Calculated properties

At the r²SCAN level, an O atom (bonded to 2 In and 2 Zn; to 2 In and 1 Zn without the defect; 3.93 Å from the defect) at interstitial H (charge +1; as a hydroxyl; nearest metals Zn at 2.3 Å, Zn at 2.3 Å, In at 2.6 Å, In at 2.9 Å and In at 3.0 Å) in amorphous indium gallium zinc oxide with an atomic ratio of In:Ga:Zn = 3:1:2 (remark: not checked against measurements; a learned potential made the glass; without the cell's charged background, about 0.2 eV higher per unit of positive charge; with the core hole its sign may differ) shows an initial-state O 1s core-level shift (CLS) from the mean O binding energy in the defect-free film of 0.42 eV and an initial-state chemical shift of the O 1s XPS binding energy from the same atom's defect-free value of 0.39 eV.
At the ωB97X-D3(BJ) level, gaseous MoCp2H (name: bis(cyclopentadienyl)hydridomolybdenum) shows a zero-point energy correction of 4.851 eV.
At the scalar-relativistic r²SCAN level, the isolated neutral Ca–In diatomic system (lowest electronic state found) shows a HOMO level at 2 Å separation of -3.61 eV, a HOMO level at 2.2 Å separation of -3.73 eV, a HOMO level at 2.4 Å separation of -3.62 eV, a HOMO level at 2.6 Å separation of -3.41 eV and a HOMO level at 2.8 Å separation of -3.58 eV.
At the ωB97X-D3(BJ) level, gaseous Zn(allyl) (name: (allyl)zinc) shows a zero-point energy correction of 1.875 eV.
According to PBEsol ΔSCF on r²SCAN+rVV10 geometries, a surface Ga atom (bonded to 3 N, and to O of the adsorbate; 0.1 Å above the adsorbate-free surface's top heavy atom) beside reacted MeOH (split into CH3O (on Ga) and H (on N)) on clean GaN(101̄0) surface (coverage 1.01 per nm²) (remark: its lab check passed, but had no case like this; other products may be lower) has a ΔEB(Ga 2p3/2) relative to the substrate line of 0.11 eV.
At the transition-state theory on rev-vdW-DF2//r²SCAN+rVV10 level, the reaction [C2F3O2]* + Ru(tmm)(CO)3 → [C2F3O2]Ru(tmm)(CO)2* + CO (Ru(tmm)(CO)3 = tricarbonyl(trimethylenemethane)ruthenium) at a full inhibitor layer of CF3COOH (bound by CF3COOH → C2O2F3* + ½ H2; 6.1 per nm²) on bare Cu(111) (1.48 nm² cell, gas at 10 Pa) (remark: not checked against measurements; a higher saddle may lie on the way; a spectator ligand has slipped on or left its metal; with estimated vibrations) shows an Arrhenius activation energy Ea with the adsorbed state as initial state, T = 250 °C of 2.74 eV, a log10[k(250 °C)/s⁻¹] for the adsorbed precursor state reacting of -13.4, a log10 kr (reverse reaction, kr in s⁻¹) at 250 °C of 9.5 and a log10 of the reactive uptake coefficient at 250 °C of -29.6.
At the scalar-relativistic PBE0 level, an isolated pair of neutral Cl and Cs atoms (lowest electronic state found, head-on collision, by centre-of-mass energy) (remark: not checked against measurements) shows an apsis of the collision at 1000 eV of 0.593 Å and an apsis of the collision at 3000 eV of 0.4005 Å.
At the RPBE//r²SCAN+rVV10 level, the reaction butanal → C4H7O* + H* (by C-H scission) on bare TiSi₂(001) in the C54 phase (1.57 nm² cell) (remark: r2SCAN+rVV10 missed its lab check on barriers; other bonds change too; the adsorbed molecule has a nearly broken bond; the slab has a lower form) shows an activation barrier from the adsorbed state of 0.85 eV.
At the RPBE on r²SCAN geometries level, Co solute atom at an Ru lattice site near the I1 SF on (0001) of Ru (ruthenium) (space group P6₃/mmc) (remark: not checked against measurements; the reference site may not be converged; this method finds another magnetic state) shows an E_seg at the site nearest the fault plane, negative for binding of -0.052 eV.
At the PBEsol on HSE06 geometries level, Bᵢ in 4H-silicon carbide (4H polytype, charge 0, spin 1/2, about Cs symmetry, nucleus: B with 1 C at 1.39 Å and 2 Si at 1.87 to 1.90 Å, part of the defect, 1.39 Å from the atom with the most spin) (remark: this charge is never the stable one) shows an isotropic ¹¹B hyperfine coupling constant of -12.3 MHz, an axial part b of the boron-11 hyperfine tensor (where A∥ = a + 2b) of 7.15 MHz, a nuclear quadrupole coupling constant of ¹¹B of 5.02 MHz and a spin density integrated over the atom's Voronoi cell of 0.079 electrons.
According to PBEsol on HSE06 geometries, the C_{N}-Va_{N} associate in sinoite (disilicon dinitride oxide) (charge +3, spin 1/2, about C1 symmetry, nucleus: Si with 1 O at 1.62 Å, 2 N at 1.70 to 1.73 Å and 1 C at 1.85 Å, 1.85 Å from the atom with the most spin) (remark: the isotropic part lacks core polarization) has a ²⁹Si isotropic hyperfine coupling constant of 23.9 MHz and an anisotropic ²⁹Si hyperfine constant b (A∥ = a + 2b) of -0.38 MHz.
At the r²SCAN+rVV10 level, a 5-layer stack of MoS2 in AbA BaB CbC BaB AbA stacking (sites lettered from the bottom, anions in capitals) shows a lattice parameter fixed to that of the isolated monolayer of 3.171 Å.
At the TASK level, an N vacancy near the interface of a Si₃N₄ layer on the polar faces of Al₀.₂₅Ga₀.₇₅N (1.4 Å into the amorphous Si3N4 from interface 2, the N face, (000-1), of Al0.25Ga0.75N against Si3N4, at a site bonded to 3 Si) (remark: one site in one model; a metastable level in HSE06; the same calculation in HSE06 missed its lab check) shows a Fermi level position above the Al₀.₂₅Ga₀.₇₅N VBM where the stable charge state changes between +1 and 0 of 3.16 eV.
At the PBEsol on rescaled r²SCAN geometries level, a freestanding 1.9-nm-thick (110)-oriented thin film of RuAl (ruthenium aluminide) (space group Pm3̄m) (9 atomic layers, with 7.9 N atoms/nm² adsorbed in an ordered layer on the top face, 300 K, current along [001]) (remark: not checked against measurements; for the clean film: functionals differ widely on its moments) shows a G_bal/G_bal,clean along the same crystal direction of 0.859.
According to a mean-field microkinetic model on rev-vdW-DF2 (worse than guessing on published processes), Mo thermal ALD on Mo(110) with Mo(C₆H₆)₂ as the precursor and O₃ as the co-reactant (doses: 10 Pa for 2 s then 100 Pa for 10 s, with 5 s purges) (remark: this model missed its lab check; the model has no sink for the precursor's carbon, so any that stays limits growth; saturation is unsure, as dense layers rebuild the surface; unlimited, CVD-like growth from an endless supply of gas, with solid C favoured; the precursor alone deposits more if its residues can form a compound) has a net growth per cycle (GPC) of Mo at 400 °C of 45 atoms/nm².
According to ωB97M-V//ωB97X-D3(BJ), gaseous ScI2(OH) (name: hydroxodiiodoscandium) (remark: not checked against measurements; probably a little low, as the bonds to iodine come out too short) has an EA (vertical) of 1.33 eV and a vertical detachment energy of the anion of 1.81 eV.
At the r²SCAN with HSE06 band edges level, Se_{O} in A-lanthanum oxide (on the 1a site with 6 La + 6 O neighbours at a mean 2.94 Å) (remark: not converged with the cell's size; r2SCAN misplaces the host's 4f levels; the host's gap may be too narrow) shows a (0/−1) acceptor level above the valence band of 4.85 eV and a (0/−1) acceptor level below the conduction band of 0.44 eV.
According to r²SCAN, an ordered alloy with Y on 1 of 6 Al sites in AlN (space group P63mc) (wurtzite structure, neutral Al5YN6 cell of symmetry P31m, in shear on (10-10) along [-12-10], other stresses relaxed) has a true shear stress at a shear strain of 21% of 14.9 GPa, a true shear stress at a shear strain of 24.5% of 15.7 GPa, a true shear stress at a shear strain of 28% of 15.9 GPa and a true shear stress at a shear strain of 31.5% of 15.4 GPa.
According to ωB97M-V/SMD//B3LYP-D4, Si(SiH₃)₃-Cl + H2O (aqueous Si-Cl cleavage assisted by HF, cluster model of halogen-etched Si) (3 further explicit waters, etchant at 1 mol/L, associative path) (remark: this method missed its lab check; the vibrations don't confirm a saddle) has a gas-phase electronic energy component of the Gibbs free energy of activation at 25 °C of -8.9 kJ mol⁻¹, a continuum solvation contribution to the Gibbs energy of activation at 25 °C of -16.2 kJ mol⁻¹, a ΔZPE term of the free-energy barrier ΔG‡ at 25 °C of 7.6 kJ mol⁻¹, a finite-temperature enthalpy correction to the Gibbs free energy barrier (without ZPVE) at 25 °C of 2.3 kJ mol⁻¹ and a −TΔS‡ at 25 °C of 49.8 kJ mol⁻¹.
At the transition-state theory on rev-vdW-DF2//r²SCAN+rVV10 level, the reaction O-H* + Mo(NMe2)4 → O-Mo(NMe2)3* + HNMe2 (Mo(NMe2)4 = tetrakis(dimethylamido)molybdenum) on methylated amorphous SiO₂ with 2.8 × 10¹⁴ Si-CH₃/cm² and 1.4 × 10¹⁴ OH/cm² (SiOCH model) (1.45 nm² cell, gas at 10 Pa) (remark: this method missed its lab check on sticking probabilities; one patch of a glass that a learned potential made; the slab may have a lower form) shows an Arrhenius activation energy Ea with the adsorbed state as initial state, T = 250 °C of 0.07 eV, a log10[k(250 °C)/s⁻¹] for the adsorbed precursor state reacting of 11.4 and a log10 of the reactive uptake coefficient at 250 °C of -0.2.
According to r²SCAN, the Ti_Al–S_Al pair (with S off-center) in Al (aluminum) (space group Fm3̄m) (108-site supercell, 4.44 Å apart, on lattice sites 4.88 Å apart, sharing 2 host neighbours, S beside 5 Al) (remark: this method missed its lab check on indium's pairs in Cu and Ag; may include binding to the vacancy beside S; the interaction reaches far, so further shells and periodic images may matter) has a binding energy of the complex (positive if association is favoured) of 0.152 eV.
According to HSE06 + Boltzmann transport with a constant mean free path, Zr5AgPb3 (space group P63/mcm) (r2SCAN structure) (remark: not checked against measurements) has a transverse ordinary magnetoresistance Δρ/ρ0 (three-axis mean, B × mean free path = 100 T·nm) of 4.7 %, a transverse ordinary magnetoresistance Δρ/ρ0 (three-axis mean, B × mean free path = 1000 T·nm) of 95 %, a relative resistivity change from orbital motion in a longitudinal magnetic field, averaged over three axes at Bℓ = 100 T nm of 2.6 % and a relative resistivity change from orbital motion in a longitudinal magnetic field, averaged over three axes at Bℓ = 1000 T nm of 38 %.
At the r²SCAN+rVV10 level, one H2O molecule on free-standing monolayer h-BN with a ten-atom hole (two fused rings) whose 8 rim atoms each carry one H (the relaxed defect's two sides differ, and one is called the upper, at the transition state for passing through) (remark: the molecule can also react with the sheet) shows a longest O-H bond length in the molecule of 0.967 Å, a pore expansion ⟨Δr∥⟩ (mean in-plane displacement of the nearest atoms, positive away from the guest) of 0.04 Å, a maximum displacement magnitude u_max among sheet atoms of 0.77 Å, an energy cost of deforming the sheet of 0.06 eV and a total magnetic moment μ_tot (spin contribution) of 0.00 μ_B.
According to ωB97X-D3(BJ), gaseous Ta(SiBrF2)Br4 has a permanent electric dipole moment (μ) of 0.97 D.
According to r²SCAN, an O atom (bonded to 1 In and 2 Ga; 3.51 Å from the defect) at interstitial H (charge -1; as a hydroxyl; nearest metals Ga at 2.6 Å, Zn at 2.6 Å, Zn at 2.7 Å, In at 3.0 Å and Ga at 3.2 Å) in a-InGaZnO₄ (remark: not checked against measurements; a learned potential made the glass; it may ionize in a larger cell; metals trap two of the electrons, and in HSE06 such forms are almost never as stable as charge +1; includes a lasting rearrangement of the glass; without the cell's charged background, about 0.2 eV higher per unit of positive charge; with the core hole its sign may differ) has an initial-state O 1s core-level shift (CLS) from the mean O binding energy in the defect-free film of 0.03 eV and an initial-state chemical shift of the O 1s XPS binding energy from the same atom's defect-free value of -0.03 eV.
According to optB88-vdW//r²SCAN+rVV10, the reaction O-H* + HfCl4 → O-HfCl3* + HCl at a full inhibitor layer of 3-hexyne (bound by hexyne + H* → C6H11*; 2.8 per nm²), less one molecule per cell, on model native oxide of Cu: Cu₂O(100), bridging OH coverage 5.6 per nm² (1.43 nm² cell) (remark: not checked against measurements; other bonds change too) has a ΔE_rxn (separated reactants → adsorbed products) of -1.18 eV and an E(separated products) − E(separated reactants) of -1.02 eV.
At the r²SCAN-D4/SMD//B3LYP-D4 level, the rupture of the Hf–N bond of Hf(OH)₃-NH₂ (a molecular model of the oxidised surface of hafnium nitride) by the HF₂⁻ anion in water (3 further explicit waters, etchant at 1 mol/L, a path on which the metal first binds the new group) (remark: this method missed its lab check; the change with temperature is unreliable; the metal has fewer neighbors than in many solids, so may react far more easily than its film; the metal may hold too few waters; ωB97M-V's barriers on metals are below measured ones) shows a base-10 logarithm of the per-bond Eyring rate in s⁻¹ at 80 °C and an etchant concentration of 1 mol L⁻¹ of 5.5.
At the r²SCAN+rVV10 level, a T-phase (P4mm) BaTiO₃ (001) layer between two grounded Pt (001) contacts (25 cation planes thick, ending in TiO2, fcc Pt strained to fit the film, abrupt single-domain model) (remark: not checked against measurements) shows a lower principal epitaxial strain of the electrode on the film (tensile positive) of 0.8 % and an upper principal value of the electrode's lattice-mismatch strain when fitted to the film (positive if stretched) of 0.8 %.
At the r²SCAN-D4/SMD//B3LYP-D4 level, the cleavage of the In–O bond by H₂SO₄ in water for the In(OH)₂(H₂O)-OIn(OH)₂(H₂O) cluster model of In₂O₃ (3 further explicit waters, etchant at 1 mol/L, its parts already together, a path on which the metal first binds the new group) (remark: this method missed its lab check; the metal has fewer neighbors than in many solids, so may react far more easily than its film; the metal may hold too few waters; ωB97M-V's barriers on metals are below measured ones; forms with a further bridge, which can be much lower, were left out) shows a ΔG‡(25 °C, largest rise from reactants or any earlier minimum) of 54.4 kJ mol⁻¹ and a common logarithm of the transition-state theory (TST) rate per bond per second with 1 molar pre-associated etchant at 25 °C of 3.3.
According to rev-vdW-DF2, Ti(C2H5)CpCl2 adsorbed on Al-terminated Al3Ti(110) (remark: a bond is so stretched that an adsorbate may be little more than its pieces) has a total net Bader charge summed over the adsorbate atoms of -1.85 e, an adsorption-induced work function shift Δφ for a surface area of 1.87 nm² per adsorbate of -0.19 eV and a highest harmonic wavenumber of the adsorbate of 3135 cm⁻¹.
According to ωB97M-V/SMD//B3LYP-D4, the cleavage of the Si-N bond in Si(NHSiH₃)₃-NH₂ (Si3N4 cluster model) by aqueous HF in the presence of HCl (3 further explicit waters, etchant at 1 mol/L, its parts already together, associative path) (remark: this method missed its lab check; the change with temperature is unreliable; ωB97M-V's Si-N barriers are far below those from measured etch rates) has a ΔG‡(80 °C, largest rise from reactants or any earlier minimum) of 35.5 kJ mol⁻¹ and a common logarithm of the transition-state theory (TST) rate per bond per second with 1 molar pre-associated etchant at 80 °C of 7.6.
According to RPBE//rev-vdW-DF2, the loss of one H atom from adsorbed SiH₃CH₂CHCH₂ to the Ni/Si-terminated NiSi(111) surface, leaving SiH₂CH₂CHCH₂* and H* has an activation barrier relative to the adsorbed reactant of 0.40 eV and an ETS − E(gas-phase reactant) of -0.33 eV.